compound & space group & case & method & remark & E_form [eV] \\
\hline
Ni1 Pt9 Si5 & I-4m2, tetragonal & H_i^{0} defect, 30-atom cell, chemical potentials of the pure elements & HSE06 & doubtful: it includes the strain energy of another functional's geometry & 1.41 \\
Pd12 Sc3 Sn1 & P4/mmm, tetragonal & Vac_Sc^{0} defect (site 2 of 2), 32-atom cell, chemical potentials of the pure elements & rMS-RPBEl & doubtful: it includes the strain energy of another functional's geometry & 5.27 \\
Ag2HgSnTe4 & I-42m & neutral Te-on-Ag antisite, 32-atom cell, from the pure elements & optB86b-vdW & doubtful: it includes the strain energy of another functional's geometry & 0.93 \\
Cs1 I1 O6 Ti1 & P312, trigonal & Ar_i^{0} defect, 27-atom cell, chemical potentials of the pure elements & HSE06 & - & 0.91 \\
Ag3 In2 La1 & P63/mmc, hexagonal & Vac_La^{0} defect, 36-atom cell, chemical potentials of the pure elements & SevenNet-l3i5 (machine-learned potential) & - & 2.42 \\
Ge5S2SeTe2 & P1 & neutral Ge-on-Se antisite, 50-atom cell, from the pure elements & HSE06 & doubtful: it includes the strain energy of another functional's geometry & 1.65 \\
Br6 K1 Na1 Te1 & P312, trigonal & Na_i^{0} defect, 27-atom cell, chemical potentials of the pure elements & MACE-MPA-0 (machine-learned potential) & - & -2.56 \\
MnI4 & P-1 & neutral I vacancy (1-fold site), 30-atom cell, Mn-rich & r2SCAN+rVV10 & doubtful: it includes the strain energy of another functional's geometry & -0.37 \\
H3 I1 Li1 N1 & P21, monoclinic & Vac_H^{0} defect (site 3 of 3), 24-atom cell, chemical potentials of the pure elements & rVV10 & - & 2.50 \\
Ag1 Br2 Ga1 I2 & P1, triclinic & Vac_Ag^{0} defect, 30-atom cell, chemical potentials of the pure elements & r2SCAN & - & 1.46 \\
Ta15Ru & Pm-3m & neutral Ta vacancy (site 1 of 4), 32-atom cell, Ru-rich & PET-OMAD-S (machine-learned potential) & - & 3.19 \\
Hf1 N2 Ti1 & P63/mmc, hexagonal & Ti_Hf^{0} defect, 32-atom cell, chemical potentials of the pure elements & r2SCAN+SOC & - & 0.11 \\
Al3 Cu1 Ni1 Pd1 Y3 & P3, trigonal & Ni_Al^{0} defect, 27-atom cell, chemical potentials of the pure elements & PBEsol & - & 0.94 \\
Mo2 Si8 Ti1 W1 & P4/mmm, tetragonal & Vac_Ti^{0} defect, 48-atom cell, chemical potentials of the pure elements & HSE06 & doubtful: it includes the strain energy of another functional's geometry & 4.31 \\
F1 Pb3 Sr5 & Fmmm, orthorhombic & F_i^{0} defect, 36-atom cell, chemical potentials of the pure elements & r2SCAN+SOC & doubtful: it includes the strain energy of another functional's geometry & -4.89 \\
Ga1 In3 N6 Sc2 & C2/m, monoclinic & Vac_N^{0} defect (next to 1 Ga, 4 In and 1 Sc), 36-atom cell, chemical potentials of the pure elements & r2SCAN & - & 2.18 \\